Simulation summary

Q: What does TM give for HgAu2SiS3Se (Cm)?
A: The energy of formation is -0.18 eV/atom.